Within HSE, the C_O–Sc_Hf complex in monoclinic HfO2 (P21/c) (charge 0, spin 1/2, on the O site with 3 Hf at a mean 2.08 Å, about C1 symmetry, nucleus: O with 1 C at 1.39 Å, 1 Sc at 2.11 Å and 2 Hf at 2.23 to 2.73 Å, 1.39 Å from the atom with the most spin) is found to have a ¹⁷O A-tensor eigenvalue of smallest magnitude of 4.04 MHz, an oxygen-17 hyperfine interaction tensor eigenvalue with the middle absolute value of 6.21 MHz, a ¹⁷O A-tensor eigenvalue of largest magnitude of -50.4 MHz and a core-polarization contribution to the ¹⁷O isotropic hyperfine coupling constant of 14.7 MHz.
The F_O–Ge_Al complex in alpha-Al2O3 (R-3c) (charge -1, spin 1/2, about C1 symmetry, nucleus: O with 4 Al at 1.88 to 1.96 Å, 2.91 Å from the atom with the most spin) was studied in HSE (remark: this charge is never the stable one), where its ¹⁷O A-tensor eigenvalue of smallest magnitude equals -50.1 MHz, its oxygen-17 hyperfine interaction tensor eigenvalue with the middle absolute value equals -50.3 MHz, its ¹⁷O A-tensor eigenvalue of largest magnitude equals -66.2 MHz and its core-polarization contribution to the ¹⁷O isotropic hyperfine coupling constant equals 3.29 MHz.